Computed values

[r2SCAN] amorphous In-Ga-Zn oxide (In:Ga:Zn = 1:4:1), O atom (bonded to 3 Ga; 3.83 Å from the defect) at interstitial H (charge -1; as a hydroxyl; nearest metals Zn at 2.4 Å, Ga at 2.5 Å, In at 2.6 Å, Zn at 2.7 Å and Zn at 2.7 Å) (remark: such values missed their lab check; a learned potential made the glass; it may ionize in a larger cell; metals trap two of the electrons, and in HSE06 such forms are almost never as stable as charge +1): ¹⁷O quadrupole coupling C_Q (eQV_zz/h) = 3.79 MHz, η (EFG) = 0.37
[harmonic transition-state theory on r2SCAN+rVV10//rev-vdW-DF2] reaction Ru(acac)2(CO)2* → Ru(acac)2(CO)* + CO* on Ru(0001) precovered with 4.4 C2H5 per nm², 1.59 nm² cell, acac: acetylacetonate (remark: the same calculation in rev-vdW-DF2 missed its lab check on clean surfaces' barriers; the layer rearranges into a higher form than its reference, and a lower one may exist; the search may have missed a lower arrangement of the layer; may be too fast, as any rise to the separated fragments isn't counted): log10(k_f/s⁻¹) at 200 °C = 8.3, log10(k_f/s⁻¹) at 300 °C = 9.1, log10(k_f/s⁻¹) at 400 °C = 9.7
[HSE06 (partly with r2SCAN force constants) + T-matrix and Boltzmann transport] Ge-I, substitutional chromium, neutral charge state, spin moment 2 μ_B, defect density 1×10²⁰ cm⁻³ (remark: the same calculation in r2SCAN missed its lab check; leaves out scattering by the defect's spin or reorientation; from a small supercell, whose images affect the defect strongly): avg. phonon-defect scattering rate (ΔIFC only, f = 0.5 THz) = 0.084 ns⁻¹, avg. phonon-defect scattering rate (ΔIFC only, f = 1 THz) = 1.7 ns⁻¹, avg. phonon-defect scattering rate (ΔIFC only, f = 1.5 THz) = 22 ns⁻¹, avg. phonon-defect scattering rate (ΔIFC only, f = 2 THz) = 120 ns⁻¹, avg. phonon-defect scattering rate (ΔIFC only, f = 3 THz) = 66 ns⁻¹, avg. phonon-defect scattering rate (ΔIFC only, f = 4 THz) = 18 ns⁻¹
[RPBE//r2SCAN+rVV10] amorphous SiO2 with a surface OH concentration of 4.1 × 10¹⁴ cm⁻², etch step (*O)2Si(OH)2 + H2O(g) + H2O(g) → (*O)Si(OH)3 + *OH + H2O(g) (H2O breaking the Si-O back bond, with a second H2O as the proton's relay), Si site, starting Si-O bonds (Å): 1.60, 1.63, 1.64, 1.64, cell 1.45 nm² (remark: r2SCAN+rVV10 missed its lab check on barriers; a higher saddle may lie on the way; one patch of a glass that a learned potential made; one site of one small amorphous model; the surface is metastable, as it has a lower form): activation energy of the reverse reaction, measured from the adsorbed products = 0.96 eV
[r2SCAN] α-quartz GeO2, aluminum on the germanium site, total magnetic moment 2 μB for q = +1 and 1 μB for q = 0, metastable configuration at q = 0 (remark: one charge would lose its carrier to a band; from an extrapolated curve; such values missed their lab check): lattice relaxation energy in charge state +1, starting from the relaxed structure of charge state 0 = 0.39 eV, Huang–Rhys factor on the q = +1 potential energy surface, starting from the q = 0 structure = 8.6
[r2SCAN] amorphous In-Ga-Zn oxide (In:Ga:Zn = 2:3:1), O atom (neighbours Ga at 2.01 Å (which has 4 O), Zn at 2.07 Å (4 O), In at 2.18 Å (4 O), In at 2.25 Å (6 O); 1.93 Å from the defect) at an O vacancy with one H 4.2 Å away (charge -1; as H on metal; the missing O was bonded to 2 In and 2 Ga; the metals nearest to the vacant site are In at 1.6 Å, Zn at 1.8 Å, Ga at 1.9 Å, Ga at 3.1 Å and Ga at 3.6 Å) (remark: such values missed their lab check; a learned potential made the glass; it may ionize in a larger cell; metals trap two of the electrons, and in HSE06 such forms are almost never as stable as charge +1): ¹⁷O quadrupole coupling C_Q (eQV_zz/h) = 2.49 MHz, η (EFG) = 0.24
[HISS] interstitial H near the interface of pseudomorphic In0.5Ga0.5As on InP(001), 3.4 Å into the InP from interface 1, bonded to 1 P at charge +1, bonded to 1 In at charge -1, Fermi level at the VBM of In0.5Ga0.5As, against H2 molecules (remark: one site in one model; its depth differs with its charge; not checked against measurements): defect formation energy E_f for q = +1 = 0.42 eV, defect formation energy E_f for q = -1 = 2.49 eV
[r2SCAN+rVV10] Si4O5N2 in non-crystalline form, reaction Si-O + HBr → Si-Br + H-O of one molecule with one Si-O bond, in the cleavage product of one 1.62 Å bond selected for a low saddle-point energy, between the attacked Si (bonded to 2 O, 2 N) and the leaving O (bonded to 2 Si, bond angle 132°) (remark: a learned potential made the glass; the attacked bond doesn't fully break): net Bader charge of the silicon atom under attack = 3.07 e, Bader charge on the leaving O atom = -1.58 e, net Bader charge on the reacting molecule's Br = -0.68 e, transferred-H Bader charge = 0.70 e